α-cristobalite SiO2(101) with 4.9 single silanols per nm², reaction Mg-O-H* + Hf(NMe2)4 → Mg-O-Hf(NMe2)3* + HNMe2 (next cycle's ligand exchange; following O-H* + MgCp2 → O-Mg(C5H5)* + CpH and then O-Mg(C5H5)* + H2O → O-Mg(OH)* + CpH; the grafted Mg is bonded to two O and one OH of the surface), 1.63 nm² cell / RPBE//r2SCAN+rVV10 (remark: r2SCAN+rVV10 missed its lab check on barriers; a barrierless path may exist; a lower path may exist; the reference surface relaxed to a lower form) / saddle-point energy relative to the separated reactants 0.13 eV / barrier for the back reaction of the adsorbed products 1.03 eV / maximum uphill energy along the full pathway through desorption, from any state to any later one 0.24 eV